First-principles data

| compound | system | functional | remark | result |
|---|---|---|---|---|
| amorphous indium gallium oxide with an atomic In:Ga ratio of 1:2 | Ga atom (bonded to 4 O; 3.68 Å from the defect) at an O vacancy holding one H (charge -1; as H on metal; the missing O was bonded to 2 In and 2 Ga; nearest metals In at 1.8 Å, Ga at 2.0 Å, In at 2.1 Å, Ga at 2.5 Å and Ga at 3.7 Å) | r²SCAN | such values missed their lab check; a learned potential made the glass; metals trap two of the electrons, and in HSE06 such forms are almost never as stable as charge +1 | quadrupole coupling C_Q of ⁷¹Ga 11.2 MHz; field-gradient asymmetry η 0.57 |
| amorphous indium gallium oxide with an atomic In:Ga ratio of 1:5 | Ga atom (bonded to 4 O; to 5 O without the defect; 1.99 Å from the defect) at an O vacancy (charge +2; the missing O was bonded to 3 Ga; nearest metals Ga at 1.6 Å, Ga at 2.0 Å, Ga at 2.1 Å, In at 2.9 Å and Ga at 3.6 Å) | HSE06 on r2SCAN geometries | such values missed their lab check; a learned potential made the glass | quadrupole coupling C_Q of ⁷¹Ga -27.9 MHz |
| amorphous multicomponent oxide with In, Ga and Zn cations in a mole ratio of 2:3:1 | Ga atom (bonded to 4 O; 3.65 Å from the defect) at interstitial H (charge -1; as H on metal; nearest metals In at 1.9 Å, In at 2.0 Å, Ga at 3.0 Å, Ga at 3.2 Å and In at 3.4 Å) | r²SCAN | such values missed their lab check; a learned potential made the glass; the structure isn't a minimum in HSE06; usually not the lowest form at this charge | quadrupole coupling C_Q of ⁷¹Ga 12.6 MHz; field-gradient asymmetry η 0.22 |
| amorphous Ga-Zn oxide (Ga:Zn = 5:1) | Ga atom (bonded to 4 O at 1.81 to 1.88 Å) (the 3rd highest in coupling of 4 such), defect-free, quenched sample 6 | r²SCAN | such values missed their lab check; a learned potential made the glass | quadrupole coupling C_Q of ⁷¹Ga 13.4 MHz; field-gradient asymmetry η 0.13 |
| amorphous-phase Ga2O3 | Ga atom (bonded to 4 O; 4.00 Å from the defect) at an O vacancy (charge 0; the missing O was bonded to 3 Ga; nearest metals Ga at 1.5 Å, Ga at 1.6 Å, Ga at 2.1 Å, Ga at 3.2 Å and Ga at 3.4 Å) | r²SCAN | such values missed their lab check; a learned potential made the glass | quadrupole coupling C_Q of ⁷¹Ga -18.6 MHz; field-gradient asymmetry η 0.43 |
| amorphous In-Ga-Zn oxide (In:Ga:Zn = 1:4:1) | Ga atom (with a share of the trapped electrons; neighbours O at 1.86, 1.87 and 2.00 Å; nearest metal Ga at 2.47 Å; 1.52 Å from the defect) at an O vacancy (charge 0; the missing O was bonded to 3 Ga; nearest metals Ga at 1.5 Å, Ga at 1.7 Å, Ga at 2.5 Å, Ga at 3.3 Å and Ga at 3.5 Å) | r²SCAN | such values missed their lab check; a learned potential made the glass | quadrupole coupling C_Q of ⁷¹Ga 23.4 MHz; field-gradient asymmetry η 0.56 |
| amorphous gallium zinc oxide with an atomic Ga:Zn ratio of 2:1 | Ga atom (bonded to 5 O; to 4 O without the defect; 2.43 Å from the defect) at interstitial H (charge +1; as a hydroxyl; nearest metals Ga at 2.4 Å, Zn at 2.5 Å, Zn at 2.6 Å, Ga at 2.7 Å and Ga at 3.0 Å) | HSE06 on r2SCAN geometries | such values missed their lab check; a learned potential made the glass; includes a lasting rearrangement of the glass | quadrupole coupling C_Q of ⁷¹Ga 26.6 MHz |
| amorphous gallium zinc oxide with an atomic Ga:Zn ratio of 1:2 | Ga atom (bonded to 4 O; 3.93 Å from the defect) at interstitial H (charge -1; as H on metal; nearest metals Ga at 1.7 Å, Zn at 1.7 Å, Ga at 2.6 Å, Zn at 2.9 Å and Zn at 3.3 Å) | r²SCAN | such values missed their lab check; a learned potential made the glass; usually not the lowest form at this charge | quadrupole coupling C_Q of ⁷¹Ga 18.1 MHz; field-gradient asymmetry η 0.71 |
| amorphous Ga-Zn oxide (Ga:Zn = 1:1) | Ga atom (bonded to 4 O; 3.66 Å from the defect) at interstitial H (charge -1; as a hydroxyl; nearest metals Ga at 2.5 Å, Zn at 2.6 Å, Zn at 2.7 Å, Ga at 2.7 Å and Ga at 3.6 Å) | HSE06 on r2SCAN geometries | such values missed their lab check; a learned potential made the glass; metals trap two of the electrons; includes a lasting rearrangement of the glass | quadrupole coupling C_Q of ⁷¹Ga 27.2 MHz |